crystal & space group & system & theory & remark & result \\
\hline
VTaN$_2$ & P$\bar{6}$m2 & (11$\bar{2}$0) facet, 4.3 Å film & r2SCAN meta-GGA & - & net spin moment 0.3 μ_B/atom \\
Cu$_3$InO$_2$ & R$\bar{3}$m & (0001) facet, 6.5 Å film & DFT (PBE) & - & electron affinity χ 3.7 eV \\
MoW$_2$Si$_6$ & C222 & neutral Mo-on-W antisite defect, 36-atom cell, from the pure elements & DFT (PBE) & doubtful: it includes the strain energy of another functional's geometry & energy of formation -0.6 eV \\
Ru$_2$Rh & P$\bar{3}$m1 & (10$\bar{1}$0) facet, 11.7 Å film & PET-MAD-S 1.6 (machine-learned potential) & - & surface formation energy 2.9 J m⁻² \\
GaZn$_{17}$Se$_3$S$_6$Te$_9$ & Cm & - & AM05 & - & theoretical ε(lowest unoccupied) − ε(highest occupied) 0.000 eV \\
Ru$_2$LaP$_2$ & I4/mmm & (101) facet, 3.8 Å film & DFT (PBE) & - & surface formation energy 1.5 J m⁻² \\
CuZr2 & C2/m & (110) surface, 12.0 Å film & r2SCAN+D3(BJ)-ATM & - & work function φ 3.3 eV \\
GeSi2 & P1 & In substituting for Si (site 4 of 8), 1 in 16 & r2SCAN meta-GGA & - & ΔE$_{sub}$ 1.1 eV \\
Si$_3$CGe$_2$ & P3m1 & (11$\bar{2}$0) facet, 7.3 Å film & PET-OMat-S (machine-learned potential) & - & surface formation energy 0.6 J m⁻² \\
Ti$_2$N$_2$O & Cc & (010) facet, 10.3 Å film & DFT (PBE) & - & valence band maximum below the vacuum level 6.3 eV \\
MoPt2-type Pt$_2$V & - & (110) facet, 8.9 Å film & r2SCAN meta-GGA & doubtful: it includes the strain energy of another functional's geometry & surface formation energy 2.2 J m⁻² \\
Janus SnSSe & - & sheet, 3 layers & DFT-LDA & doubtful & electron affinity χ 5.3 eV \\